Simulation summary

Q: What does DFT-r2SCAN give for GaGeNi$_2$ (space group P2$_1$)?
A: The plasma frequency is 3.99 eV, the rms Fermi velocity is 4.20 ×10⁵ m/s, the resistivity times mean free path is 14.6 ×10⁻¹⁶ Ω m², the lowest plasma frequency is 3.78 eV, the highest plasma frequency is 4.13 eV and the resistivity times mean free path along best axis is 13.6 ×10⁻¹⁶ Ω m².

Task: estimate the DFT-r2SCAN result for SrNi2Al5 (space group Immm).
Answer: plasma frequency 4.63 eV, rms Fermi velocity 6.65 ×10⁵ m/s, resistivity times mean free path 16.6 ×10⁻¹⁶ Ω m², lowest plasma frequency 4.07 eV, highest plasma frequency 5.41 eV and resistivity times mean free path along best axis 12.9 ×10⁻¹⁶ Ω m²

Q: What does DFT-r2SCAN give for Cr$_5$Mo$_3$ (space group Cmmm)?
A: The plasma frequency is 3.51 eV, the rms Fermi velocity is 5.60 ×10⁵ m/s, the resistivity times mean free path is 23.4 ×10⁻¹⁶ Ω m², the lowest plasma frequency is 2.08 eV, the highest plasma frequency is 4.14 eV and the resistivity times mean free path along best axis is 16.9 ×10⁻¹⁶ Ω m².

Q: What does r²SCAN+rVV10 give for La$_6$P$_3$S$_2$Sb (space group C2/m)?
A: The plasma frequency is 3.43 eV, the rms Fermi velocity is 6.37 ×10⁵ m/s, the resistivity times mean free path is 27.3 ×10⁻¹⁶ Ω m², the lowest plasma frequency is 3.29 eV, the highest plasma frequency is 3.52 eV and the resistivity times mean free path along best axis is 26.1 ×10⁻¹⁶ Ω m².